Computed values

Calculations on ZnO (space group P6₃mc) (WZ phase, relaxed [0001] tensile test, constant P = −2 GPa, σ and ε referenced to the hydrostatic state) with r2SCAN yield a transverse strain (along [2-1-10], at 15% tensile strain) of -3.2 %, a transverse strain (along [2-1-10], at 15.6% tensile strain) of -3.1 %, a transverse strain (along [2-1-10], at 16.2% tensile strain) of -3.0 % and a transverse strain (along [2-1-10], at 17.5% tensile strain) of -0.6 %.
With r2SCAN, we obtain for NbN (space group Fm3̄m) (constant hydrostatic P = 4 GPa, tension ∥ [100], other σij relaxed, σ and ε referenced to the state under P alone) (remark: in r2SCAN the structure is unstable, or nearly so, even before it's strained) a transverse strain (along [010], at 1% tensile strain) of -0.2 %, a transverse strain (along [010], at 2.5% tensile strain) of -0.4 %, a transverse strain (along [010], at 5% tensile strain) of -0.8 %, a transverse strain (along [010], at 7.5% tensile strain) of -1.3 %, a transverse strain (along [010], at 10% tensile strain) of -1.7 % and a transverse strain (along [010], at 12.5% tensile strain) of -2.1 %.
With r2SCAN, we obtain for SiO₂ (space group P4₂/mnm) (rutile-type structure, uniaxial tension along [001], other stresses relaxed) a transverse strain (perpendicular to the load and to [100], at 1% tensile strain) of -0.3 %, a transverse strain (perpendicular to the load and to [100], at 2.5% tensile strain) of -0.7 %, a transverse strain (perpendicular to the load and to [100], at 5% tensile strain) of -1.4 %, a transverse strain (perpendicular to the load and to [100], at 7.5% tensile strain) of -2.0 %, a transverse strain (perpendicular to the load and to [100], at 10% tensile strain) of -2.6 % and a transverse strain (perpendicular to the load and to [100], at 12.5% tensile strain) of -3.1 %.
With r2SCAN, we obtain for CoAl (space group Pm3̄m) ([111] compression with full transverse and shear relaxation) a transverse strain (along [1-10], at 12% compressive strain) of 2.2 %, a transverse strain (along [1-10], at 14% compressive strain) of 2.6 % and a transverse strain (along [1-10], at 16% compressive strain) of 3.0 %.